Computed values

(0001) face of beta-Si3N4 carrying 6.0 OH and 6.0 NH groups per square nanometer, etch step (*N)2(*NH)Si(OH) + H2O(g) → (*N)2Si(OH)2···*NH2 (H2O adding across the Si-N back bond (to *NH), with a neighbouring group of the surface as the proton's relay), 1.50 nm² cell by transition-state theory on rev-vdW-DF2//r2SCAN+rVV10 (remark: r2SCAN+rVV10 missed its lab check on barriers; the surface is metastable, as it has a lower form) → log10 of the reaction rate per free site in s⁻¹ from the gas phase at 1 Torr and 25 °C -17.9, log10 of the reaction rate per free site in s⁻¹ from the gas phase at 1 Torr and 250 °C -9.8, log10 of the reaction rate per free site in s⁻¹ from the gas phase at 1 Torr and 600 °C -5.4, log10(k/s⁻¹) for barrier crossing from the adsorbed state at 25 °C -16.2, log10(k/s⁻¹) for barrier crossing from the adsorbed state at 250 °C -4.4, log10(k/s⁻¹) for barrier crossing from the adsorbed state at 600 °C 1.8
H-terminated Si(100)-(2×1), one H per dimer atom, etch step Cl2(g) → Cl (on a further Si) + Cl (on the site's own Si and its neighbour Si), with the surface's Si-Si parted (the first reaction of Cl2 near the Si-H end group's bond of (*Si)2(*SiH)SiH), 1.18 nm² cell by transition-state theory on rev-vdW-DF2//r2SCAN+rVV10 (remark: r2SCAN+rVV10 missed its lab check on barriers; another bond may react more easily) → log10 of the reaction rate per free site (s⁻¹) from the gas at 1 Torr and 25 °C 2.4, log10 of the reaction rate per free site (s⁻¹) from the gas at 1 Torr and 250 °C 2.6, log10 of the reaction rate per free site (s⁻¹) from the gas at 1 Torr and 600 °C 2.9, log10(k/s⁻¹) from the adsorbed state at 25 °C 7.8, log10(k/s⁻¹) from the adsorbed state at 250 °C 9.8, log10(k/s⁻¹) from the adsorbed state at 600 °C 10.9
clean GaAs(001)(2×4)-β2, reaction H2S(g) → SH* + H* (dissociative adsorption) at the two atoms of one dimer (bare As and bare As), the dimer is a top one, 2.55 nm² cell by transition-state theory on rev-vdW-DF2//r2SCAN+rVV10 (remark: r2SCAN+rVV10 missed its lab check on barriers; the saddle may be that of another motion) → log10 of the reaction rate per free site in s⁻¹ from the gas at 1 Torr and 400 °C -2.3, log10 of the reaction rate per free site in s⁻¹ from the gas at 1 Torr and 550 °C -1.5, log10 of the reaction rate per free site in s⁻¹ from the gas at 1 Torr and 700 °C -0.9, log10(k/s⁻¹) from an intermediate at 400 °C 2.1, log10(k/s⁻¹) from an intermediate at 550 °C 4.0, log10(k/s⁻¹) from an intermediate at 700 °C 5.2
(110) surface of germanium with every outermost atom terminated by a single hydrogen atom, etch step (*Ge)(*GeH)GeF2 + HCl(g) → (*Ge)GeClF2 + *GeH2 (HCl breaking the Ge-Ge chain bond; once the site has reacted with 1 HF), 1.36 nm² cell by transition-state theory on RPBE//r2SCAN+rVV10 (remark: r2SCAN+rVV10 missed its lab check on barriers) → log10 of the reaction rate per free site in s⁻¹ from the gas phase at 1 Torr and 25 °C -23.9, log10 of the reaction rate per free site in s⁻¹ from the gas phase at 1 Torr and 250 °C -12.5, log10 of the reaction rate per free site in s⁻¹ from the gas phase at 1 Torr and 600 °C -6.2